Calculated properties

K2InBi2 (C2/m) by r²SCAN+rVV10 => density 5.59 g/cm³, energy above competing phases 27 meV/atom, cohesive energy 2.34 eV/atom, states at Fermi level 0.29 per eV per atom
Hf3IrN (Cmcm) by r2SCAN meta-GGA => density 15.16 g/cm³, energy above competing phases -9 meV/atom, cohesive energy 7.56 eV/atom, states at Fermi level 0.37 per eV per atom
CrNi27Si26 (Pm-3m) by r2SCAN meta-GGA => density 6.64 g/cm³, energy above competing phases 213 meV/atom, cohesive energy 4.90 eV/atom, states at Fermi level 0.24 per eV per atom
TiTa3Nb2 (Cmmm) by r2SCAN meta-GGA => density 12.00 g/cm³, energy above competing phases 41 meV/atom, cohesive energy 6.87 eV/atom, states at Fermi level 1.33 per eV per atom
TbGa3(BO3)4 (R32) by r2SCAN meta-GGA => density 5.22 g/cm³, energy above competing phases 7 meV/atom
SrZrTeO6 (P312) by r2SCAN meta-GGA => density 4.99 g/cm³, energy above competing phases 25 meV/atom, cohesive energy 5.51 eV/atom
calcium pyrovanadate (C2/m) by r²SCAN+U => density 3.02 g/cm³, energy above competing phases -47 meV/atom
Ag2HgSnSe4 (I-4), ISPIN = 1 by r²SCAN+rVV10 => density 6.36 g/cm³, cohesive energy 2.92 eV/atom, states at Fermi level 0.003 per eV per atom [measured: Ag2HgSnSe4 (orthorhombic, Pmn21): density 6.523 g/cm³ (calculated from X-ray data)]
Cu4ZrS4 (I-42m) by r2SCAN meta-GGA => density 4.77 g/cm³, energy above competing phases 59 meV/atom, cohesive energy 4.37 eV/atom
SrCo2As2 (I4/mmm) by r2SCAN meta-GGA => density 6.47 g/cm³, energy above competing phases -9 meV/atom, cohesive energy 4.01 eV/atom, states at Fermi level 0.51 per eV per atom
PrMg2Ni9 (R-3m) by r2SCAN meta-GGA => density 7.45 g/cm³, energy above competing phases 4 meV/atom, states at Fermi level 0.68 per eV per atom
CaZr7Ta8C16 (P-1) by r2SCAN meta-GGA => density 9.96 g/cm³, energy above competing phases 28 meV/atom, cohesive energy 7.92 eV/atom, states at Fermi level 0.24 per eV per atom
BaPd2Zn2 (Fddd) by r2SCAN meta-GGA => density 7.12 g/cm³, energy above competing phases 34 meV/atom, cohesive energy 3.18 eV/atom, states at Fermi level 0.37 per eV per atom
Ca8Mg8(NO4)(AsO4)7F8 (C2) by r²SCANh => density 3.76 g/cm³, energy above competing phases 29 meV/atom
Y3Pt2Ga9 (Immm) by r²SCAN+rVV10 => density 8.44 g/cm³, energy above competing phases 8 meV/atom, cohesive energy 4.53 eV/atom, states at Fermi level 0.28 per eV per atom
La16FeO16Se3S8 (Cm) by r²SCANh => density 5.53 g/cm³, energy above competing phases 87 meV/atom
La2Pt3Si (Pmm2) by r2SCAN meta-GGA => density 11.01 g/cm³, energy above competing phases 39 meV/atom, cohesive energy 6.14 eV/atom, states at Fermi level 0.53 per eV per atom
1T-tantalum disulfide by vdW-DF-cx => density 7.24 g/cm³, energy above competing phases 23 meV/atom, states at Fermi level 0.48 per eV per atom [measured: density 7.1 g/cm³ (1s, pycnometry)]
PtSnSb (P2/m) by DFT (PBEsol) => density 10.35 g/cm³, energy above competing phases 34 meV/atom, states at Fermi level 0.45 per eV per atom
CsGaBi (P4/nmm) by r²SCAN+rVV10 => density 6.06 g/cm³, energy above competing phases 48 meV/atom, cohesive energy 2.48 eV/atom, states at Fermi level 0.29 per eV per atom
CrTi2O6 (P-31m) by r²SCAN+U+rVV10 => density 4.54 g/cm³, energy above competing phases 138 meV/atom, states at Fermi level 0.19 per eV per atom
Tm2MoO6 (C2/c) by r2SCAN meta-GGA => density 8.03 g/cm³, energy above competing phases -34 meV/atom
palmierite-type strontium orthovanadate by r2SCAN meta-GGA => density 4.48 g/cm³, cohesive energy 6.01 eV/atom
Sc4TiN4 (R-3m) by r2SCAN meta-GGA => density 4.23 g/cm³, energy above competing phases 81 meV/atom, cohesive energy 6.31 eV/atom, states at Fermi level 0.44 per eV per atom